CH3CH2CH2CH2(ads) → CH3CH2CH2CH(ads) + H(ads) on the Ir(211) surface was studied in rev-vdW-DF2, where its C-H distance in the transition state (breaking bond) equals 1.55 Å, its magnitude of the transition state's imaginary frequency (rigid slab) equals 732 cm-1, its net Bader charge on the adsorbate in the transition state equals -0.12 e and its zero-point correction to the forward barrier equals -0.09 eV.

Within transition-state theory on optB88-vdW//r2SCAN+rVV10, the reaction [C4H9S]* + HfCpCl3 → Cl* + [C4H9S]Hf(C5H5)Cl2 (HfCpCl3 = trichloro(cyclopentadienyl)hafnium) at a full inhibitor layer of butanethiol (bound by BuSH → C4H9S* + ½ H2; 6.1 per nm²) on bare Cu(111) slab (1.48 nm² cell, gas at 10 Pa) (remark: not checked against measurements; a surface atom is drawn up, over an unknown barrier; an inhibitor lifts off the surface, over an unknown barrier; from a constrained structure, not a true saddle; the final products' energy is unknown; with estimated vibrations) is found to have a log10 of the net rate per site in s⁻¹, ignoring competing reactions (150 °C) of -28.3, a log10 of the net rate per site in s⁻¹, ignoring competing reactions (250 °C) of -23.2 and a log10 of the net rate per site in s⁻¹, ignoring competing reactions (350 °C) of -19.6.

An O atom (bonded to 1 In and 2 Zn; 2.89 Å from the defect) at interstitial H (charge -1; as H on metal; nearest metals Zn at 1.7 Å, Zn at 1.8 Å, In at 2.1 Å, Zn at 3.1 Å and Zn at 3.7 Å) in amorphous InZnO_x (In/Zn = 1/2) was studied in LAK on r2SCAN geometries (remark: such values missed their lab check; a learned potential made the glass; usually not the lowest form at this charge), where its quadrupole coupling C_Q of ¹⁷O equals 2.36 MHz.

Within CCSD(T)//ωB97X-D3(BJ), bond scission in a free AlH2(CF3) molecule to form AlH2 and CF3 (remark: not checked against measurements) is found to have a bond dissociation energy at 0 K of 3.43 eV.

Within LC-ωPBE-D3(BJ)/SMD//B3LYP-D4, the aqueous oxidation of the Si-As bond of Si(OH)3-AsH2 (a cluster model of arsenic-doped silicon) by H2O2 (3 further explicit waters, etchant at 1 mol/L, multistep oxidation) (remark: this method missed its lab check; in ωB97M-V/SMD it lies below a neighboring minimum, so is no barrier from that side) is found to have a Gibbs energy of the first transition state relative to the separated reactants (Si-O forms and H transfer, 25 °C) of 71.5 kJ/mol and a Gibbs energy of the second transition state relative to the separated reactants (H transfer, 25 °C) of 69.0 kJ/mol.

gaseous RuCl2(CO) (name: carbonyldichlororuthenium) was studied in ωB97M-V//ωB97X-D3(BJ) (remark: not checked against measurements; a ground state's spin is unsure), where its adiabatic ionization energy equals 9.28 eV.

Within r²SCAN, a Ga atom (bonded to 5 O; 3.82 Å from the defect) at an O vacancy holding two H (charge 0; as two H on metals; the missing O was bonded to 3 In; nearest metals In at 2.0 Å, In at 2.2 Å, In at 2.5 Å, Zn at 2.6 Å and In at 3.6 Å) in amorphous 3:1:1 indium-gallium-zinc oxide (remark: such values missed their lab check; a learned potential made the glass) is found to have a quadrupole coupling C_Q of ⁷¹Ga of 17.3 MHz and a field-gradient asymmetry η of 0.23.

the dissociation step Co(CO)(NO)(ad) → Co(NO)(ad) + CO(ad) on Co/Si-terminated CoSi(100) precovered with 15.4 × 10¹⁴ Si atoms/cm² (1.17 nm² cell) was studied in harmonic transition-state theory on RPBE//rev-vdW-DF2 (remark: the surface itself rearranges), where its log10 of the backward rate constant in s⁻¹ (300 °C, per site at unit coverages) equals 9.2.

Within DD-RSH-CAM, the Ba_{Zn} defect in ZnO (zinc oxide) (remark: this charge state isn't settled) is found to have a distance from the Ba atom to its nearest neighbour, O (charge +2) of 2.37 Å, a displacement of the Ba atom from the lattice site (charge +2) of 0.82 Å, a distance from the Ba atom to its nearest neighbour, O (charge 0) of 2.37 Å and a displacement of the Ba atom from the lattice site (charge 0) of 0.12 Å.

Zn substituting for Mo in free-standing monolayer 2H-MoSe2 was studied in HSE06 (remark: the spin is unsure; such sites, shapes and spins missed their lab check), where its net spin moment (charge +1) equals 1 μB and its net spin moment (charge 0) equals 2 μB.

Within HSE06 on r2SCAN+rVV10 geometries, a free-standing (10-10) film of 4 cation layers cut from hexagonal (P-3m1) La2O3 (indexed on a 3.9 × 3.9 × 6.1 Å cell, bare) (remark: not checked against measurements; it may have no barrier to the lower form; only metastable; the k-mesh can miss a band edge) is found to have an electron affinity (from the bulk band edge, face with the higher vacuum level) of 0.85 eV and an electron affinity (from the bulk band edge, face with the lower vacuum level) of 0.82 eV.

the reaction CH3F* → CH3* + F* on Al/Ni-terminated NiAl(110) was studied in optB88-vdW//rev-vdW-DF2 (remark: not checked against measurements), where its reaction energy (each species adsorbed separately) equals -1.08 eV.

a regular In-O bond near the interface of amorphous HfO2 on amorphous InGaZn4O7 (0.7 Å into the amorphous InGaZn4O7 from interface 2, total charge 0, reaction: among the atoms of In-O + HF, a step that breaks Ga-F, Zn-O, Zn-O, Zn-O, O-Hf, Hf-O, Hf-O and O-H and forms Zn-F, Zn-O, Zn-O, O-Hf, O-Hf, Hf-O, Hf-O and O-H) was studied in HSE06 (remark: one path at one site in one model; a more direct path may be much lower; an end point may not be fully relaxed; may include a change elsewhere in the stack; more than one step, with one saddle converged; not checked against measurements), where its forward barrier equals 1.04 eV and its reverse barrier equals 0.89 eV.

Within one-shot HSE06 on r2SCAN+rVV10 orbitals and geometries, a substrate-free HfO2 film 8 cation layers thick, cut parallel to the (110) plane of the monoclinic P21/c crystal (with 4 H2O taken up on each face per 38 Å² cell) (remark: not checked against measurements; some molecules are loosely bound and turn easily; sensitive to the arrangement of H; the k-mesh can miss a band edge) is found to have an ionisation energy (mean of both faces) of 7.46 eV, an electron affinity (mean of both faces) of 1.50 eV and a calculated band gap (counting any surface states) of 5.97 eV.

An O atom (bonded to 1 H at 0.98 Å, 1 Zn at 1.97 Å and 1 In at 2.14 Å; bonded to the added H; 1.7 Å into the amorphous In3GaZn2O8 from the interface) at an O vacancy with added 2 H (charge +2; 2.0 Å into the amorphous In3GaZn2O8 from the interface) in a stack of amorphous Al2O3 on amorphous In3GaZn2O8 was studied in HSE06 (remark: one small model of the interface; includes a wider rearrangement of the stack; the passivant doesn't stay bonded at the defect), where its intrinsic-atomic-orbital (IAO) charge of O (ground state) equals -0.90 e.

An N atom (in C8H25HfN4; bonded to 2 C and Hf; one of 2 alike) of reacted Hf(NMe2)4 (turned into C8H25HfN4 (with H from the slab, on O and Ti)) on hydroxylated anatase TiO2 (001) facet with 4.7 singly coordinated OH groups per nm² (coverage 0.78 per nm²) was studied in PBEsol ΔSCF on r2SCAN+rVV10 geometries (remark: its lab check passed, but had no case like this; the real surface's full reconstruction is left out; other products may be lower), where its core-level N 1s binding energy (from the vacuum level of the adsorbate-free surface, calibrated to one measured line) equals 403.11 eV.

Within r2SCAN+rVV10, NiCp2 adsorbed on Si(100)-(2×1), with one H on each dimer atom (coverage 0.85 per nm², intact) (remark: at best metastable, as a reacted form is lower in r2SCAN+rVV10) is found to have a deformation energy of the surface of 0.00 eV, a deformation energy of the adsorbate of 0.00 eV, an interaction energy of the deformed adsorbate and surface of -0.48 eV and a nonlocal dispersion term of the adsorption energy of -0.39 eV.

An ordered monolayer of the thiol C6HF5S (R-SH → RS* + H*, R = pentafluorophenyl, H* on a surface anion) on clean Cu2O(111) surface (2.15 molecules per nm², 2 per cell) was studied in rev-vdW-DF2 (remark: not checked against measurements; a non-stoichiometric surface may be more stable; includes a rearrangement of the surface), where its reaction energy per molecule (from the uncoated surface and the gas, negative if favourable) equals -2.26 eV and its reaction energy per area (from the uncoated surface and the gas, negative if favourable) equals -4.9 eV/nm².

An O atom (bonded to 2 In and 1 Ga; 2.77 Å from the defect) at an O vacancy holding one H (charge +1; as H on metal; the missing O was bonded to 2 In and 1 Ga; nearest metals Ga at 1.9 Å, In at 2.0 Å, In at 2.1 Å, Ga at 3.4 Å and In at 3.6 Å) in amorphous In-Ga oxide (In:Ga = 2:1) was studied in HSE06 on r2SCAN geometries (remark: such values missed their lab check; a learned potential made the glass), where its quadrupole coupling C_Q of ¹⁷O equals 5.73 MHz.

Within binary-encounter-Bethe (BEB) theory on Hartree-Fock orbitals with an ωB97M-V threshold, gaseous SbCl5 (name: antimony pentachloride) (remark: not checked against measurements) is found to have a peak total electron-impact ionization cross section of 18.1 Å² and an electron energy at the peak of the ionization cross section of 71 eV.

A Zn atom (neighbours O at 1.89, 1.93 and 1.99 Å; nearest metal Ga at 2.91 Å; 2.24 Å from the defect) at an O vacancy (charge +1; the missing O was bonded to 2 In, 1 Ga and 1 Zn; nearest metals In at 2.0 Å, Zn at 2.2 Å, Ga at 2.3 Å, In at 2.8 Å and Zn at 3.2 Å) in a-InGaZnO4 was studied in HSE06 on r2SCAN geometries (remark: a learned potential made the glass; it may ionize in a larger cell; this form is never the stable one in HSE06), where its net s spin on the atom (in its PAW sphere) equals 0.015 electrons, its net p spin on the atom (in its PAW sphere) equals 0.020 electrons and its net d spin on the atom (in its PAW sphere) equals 0.009 electrons.

SiH3(NMe2) adsorbed on bare Si0.5Ge0.5(100), with buckled dimers (p(2×2)) (coverage 0.82 per nm², intact) was studied in HSE06-D3//r2SCAN+rVV10 (remark: the same calculation in r2SCAN+rVV10 missed its lab check; one random arrangement of the alloy; at best metastable, as a reacted form is lower in r2SCAN+rVV10), where its adsorption energy (negative if bound) equals -1.86 eV.

The reaction H(g) → H(surface) on initially clean Ge(100)-p(2×2) with buckled dimers after adsorption of 6.3 H atoms per nm² (1.28 nm² cell) was studied in HSE06//r2SCAN+rVV10 (remark: r2SCAN+rVV10 missed its lab check on metals), where its mean reaction energy (from zero up to this coverage) equals -2.91 eV.

the gas-phase reaction SnH3(OH) → SnH2 + H2O was studied in transition-state theory on ωB97M-V//PBE0-D3(BJ) (remark: not checked against measurements), where its log10 of the high-pressure rate constant in s⁻¹ (200 °C) equals -10.0, its log10 of the high-pressure rate constant in s⁻¹ (300 °C) equals -5.9 and its log10 of the high-pressure rate constant in s⁻¹ (400 °C) equals -3.0.

Y2ReC2 in Pnma (r2SCAN structure, axes b < a < c) was studied in HSE06 + Boltzmann transport with a constant mean free path (remark: the same calculation in r2SCAN missed its lab check; the mean Hall coefficient's sign depends on the scattering that is assumed), where its ordinary weak-field Hall coefficient at 295 K (negative if electron-like) (field along a) equals -0.818 ×10⁻¹⁰ m³/C, its ordinary weak-field Hall coefficient at 295 K (negative if electron-like) (field along b) equals 12.7 ×10⁻¹⁰ m³/C, its ordinary weak-field Hall coefficient at 295 K (negative if electron-like) (field along c) equals -3.92 ×10⁻¹⁰ m³/C and its ordinary weak-field Hall coefficient at 295 K (negative if electron-like) (averaged over directions) equals 2.66 ×10⁻¹⁰ m³/C.

the gas-phase oxidative addition W(CO)5 + H2O → WH(OH)(CO)5 was studied in PBE0-D3(BJ)//ωB97X-D3(BJ) (remark: the same calculation in ωB97M-V missed its lab check on activation energies), where its activation enthalpy at 298 K (from separated reactants, singlet path) equals 85.5 kJ/mol.

Within r2SCAN-D4/SMD//B3LYP-D4, Zn–O scission by H2PO4⁻(aq) in a cluster model of In, Ga, Zn or Sn oxide such as IGZO or ITO (Zn(OH)(H2O)2–OZn(OH)(H2O)2) (3 further explicit waters, etchant at 1 mol/L, a path on which the metal first binds the new group) (remark: this method missed its lab check; includes the metal's uptake of water; the metal may hold too few waters; forms with a further bridge, which can be much lower, were left out) is found to have a Gibbs energy of the reactant complex relative to the separated reactants (25 °C) of -37.0 kJ/mol, a Gibbs energy of the first transition state relative to the separated reactants (Zn-O forms, 25 °C) of -23.5 kJ/mol, a Gibbs energy of the first intermediate relative to the separated reactants (with the bond whole and a new group other than water on the metal, 25 °C) of -50.9 kJ/mol, a Gibbs energy of the second intermediate relative to the separated reactants (with the bond whole and a new group other than water on the metal, 25 °C) of -48.3 kJ/mol, a Gibbs energy of the third transition state relative to the separated reactants (Zn-O breaks, 25 °C) of -23.8 kJ/mol and a Gibbs energy of the product complex relative to the separated reactants (25 °C) of -43.6 kJ/mol.

Cl atom loss from gaseous InClBr to form InBr was studied in r2SCAN-D4//ωB97X-D3(BJ) (remark: not checked against measurements), where its bond dissociation energy at 0 K equals 2.10 eV.

A Hf atom (bonded to 6 O at 2.04 to 2.30 Å; 0.9 Å into the orthorhombic Hf0.5Zr0.5O2 from the interface) in a stack of amorphous SiO2 with an orthorhombic Hf0.5Zr0.5O2(100) overlayer was studied in r2SCAN ΔSCF on HSE06 geometries (remark: atoms' shifts narrowly missed their lab check; one small model of the interface; the alloy is an ordered stand-in; the frozen core made Hf's shifts 21% too large in test molecules), where its core-level Hf 4f binding-energy shift (relative to the mean line inside the orthorhombic Hf0.5Zr0.5O2) equals 0.56 eV.

an isolated pair of neutral He and Na atoms (lowest electronic state found, relative to the separate atoms) was studied in scalar-relativistic MP2 (remark: not checked against measurements), where its interaction energy (1.2 Å apart) equals 4.348 eV, its interaction energy (1.3 Å apart) equals 2.864 eV, its interaction energy (1.4 Å apart) equals 1.921 eV, its interaction energy (1.5 Å apart) equals 1.321 eV, its interaction energy (1.6 Å apart) equals 0.939 eV and its interaction energy (1.8 Å apart) equals 0.531 eV.

Within rev-vdW-DF2, an adatom of H on the Se face on free-standing monolayer MoSSe (Janus 2H) (remark: the same atoms are lower as another defect; not checked against measurements) is found to have a formation energy when neutral (from H2 gas) of 1.80 eV.

Within binary-encounter-Bethe (BEB) theory on Hartree-Fock orbitals with an ωB97M-V threshold, gaseous WO2 (name: tungsten dioxide) (remark: not checked against measurements; Hartree-Fock's electronic state may differ from DFT's; spin-contaminated) is found to have a total electron-impact ionization cross section at 70 eV of 7.18 Å², a total electron-impact ionization cross section at 100 eV of 7.19 Å², a total electron-impact ionization cross section at 200 eV of 6.02 Å², a total electron-impact ionization cross section at 500 eV of 3.72 Å² and a total electron-impact ionization cross section at 1000 eV of 2.30 Å².